Calculated properties

| crystal | space group | case | functional | remark | result |
|---|---|---|---|---|---|
| GeSeTe | Pmm2, orthorhombic | 2D form, 1 layer | r²SCAN+D3(BJ) | - | calculated electronic band gap 0.0 eV |
| blue gold (AuIn2) | - | germanium atom occupying a gold lattice site (Ge_{Au}), 1 in 8 | r²SCAN+D3(BJ)-ATM | doubtful | substitutional energy 1.3 eV |
| Au2ORb4 | C2/m, monoclinic | (010) surface plane, 8.7 Å film | DFT-r2SCAN | - | E_surf 0.2 J m-2 |
| Ga5InSSe5 | Cm, monoclinic | 2D form, 1 layer | r²SCAN+D3(BJ)-ATM | doubtful | E_vac − E_VBM 6.0 eV |